DFT results

Q: What does GGA-PBEsol give for CoPdNi (#156)?
A: The a-axis lattice constant is 2.591 Å and the length of lattice vector c is 6.195 Å.

Task: estimate the GGA-PBEsol result for a 2D sheet of GeBiScTe$_4$.
Answer: a-axis lattice constant 4.198 Å and thickness d from the bottommost to the topmost atom 10.59 Å